Calculated properties

When the Co8Al(001) surface (I4/mmm, tetragonal) (3.5 Å thick film) is calculated with EAM (force field), the surface formation energy is 2.0 J/m2.

We ran BEEF-vdW on the Sc3Pd7(100) surface (C2/m, monoclinic) (21.1 Å thick film) and found that its near-Fermi-level density of states (DOS, window half-width ≈ 0.2 eV) is 0.362 states/eV per atom.

We ran r²SCAN on a neutral P-on-Ga antisite in InGaB2P4 (Amm2) (32-atom cell) and found that its mean outward relaxation of the nearest neighbours around the defect is 0.043 Å and its max. displacement of host atoms is 0.110 Å.

We ran Stillinger-Weber (force field) on Cd5S2SeTe2 (Cm, monoclinic) and found that its lowest q = 0 optical phonon frequency ν_opt (minus sign if imaginary) is 63.28 cm^-1.

When Cs2PdH2 (I4/mmm, tetragonal) is calculated with HSE06, the calculated energy band gap is 2.0 eV.

When a rubidium-on-barium substitution in BaSrHfZrO6 (P21, monoclinic) (substituted fraction x = 1/4) is calculated with HSE06, the calculated largest Eg near the Fermi energy is 5.244 eV and the calculated E_LUMO − E_HOMO is 0.000 eV.

When the ordered GaP0.4Sb0.6(11-20) surface (R3m, rhombohedral) (8.3 Å thick film) is calculated with HSE06, the electron affinity is 3.8 eV.

We ran SOGGA on the La3Ag2Ga4(010) surface (C2/m, monoclinic) (9.2 Å thick film) (remark: doubtful: it includes the strain energy of another functional's geometry) and found that its surface formation energy is 1.3 J/m2.

We ran PET-MAD-S 1.6 (machine-learned potential) on B8As3P5 (Cm, monoclinic) and found that its longitudinal sound velocity vl (polycrystalline) is 9.435 km/s, its speed of sound (shear waves, polycrystal) is 6.064 km/s and its elastic Debye temperature θD is 856.4 K.

We ran r²SCAN on Y5HfN6 (C2/m, monoclinic) and found that its cell length a is 5.906 Å, its cell parameter along the b axis is 10.22 Å, its lattice constant c is 5.901 Å, its crystal density is 6.990 g/cc, its mean NN distance is 2.344 Å and its β angle of the conventional unit cell is 109.5 deg.

When the (10-10) surface of Fe2Co3Ge (P-3m1) (3.4 Å film) is calculated with HSE06 (remark: doubtful: the result may have an error that comes from the set-up or the analysis), the largest local spin magnetic moment μ_spin is 3.295 Bohr magnetons.

We ran PBEsol on the neutral antimony vacancy in In3AlAs2Sb2 (Amm2, orthorhombic) (supercell size: 32 atoms, reference: pure elements) and found that its formation energy E_f is 2.1 eV.

We ran PBEsol on the HfNiGe(100) surface (Pnma, orthorhombic) (9.7 Å thick film) and found that its near-Fermi-level density of states (DOS, window half-width ≈ 0.2 eV) is 0.554 states/eV per atom.

When Sc4MgCdS8 (F-43m, cubic) is calculated with r²SCAN, the calculated energy band gap is 1.6 eV.

When Ti2Ir2Co2ZnIn (P-4m2, tetragonal) is calculated with optB88-vdW, the near-Fermi-level density of states (DOS, window half-width ≈ 0.4 eV) is 0.515 states/eV per atom, the spin polarization near the Fermi level is 29.38 % and the largest local spin magnetic moment μ_spin is 0.555 Bohr magnetons.

We ran DD-RSH-CAM on Rb2KTeH (P4/mmm, tetragonal) and found that its calculated largest Eg near the Fermi energy is 4.147 eV and its calculated E_LUMO − E_HOMO is 4.147 eV.